- amorphous InGaZnO4, In atom (bonded to 5 O; 3.76 Å from the defect) at an O vacancy (charge +2; the missing O was bonded to 1 In, 1 Ga and 1 Zn; nearest metals In at 1.7 Å, Zn at 2.1 Å, Zn at 3.0 Å, Ga at 3.1 Å and Ga at 3.4 Å): r2SCAN (remark: such values missed their lab check, which had only other elements; a learned potential made the glass; includes a lasting rearrangement of the glass) quadrupole coupling C_Q of ¹¹⁵In 200 MHz, field-gradient asymmetry η 0.50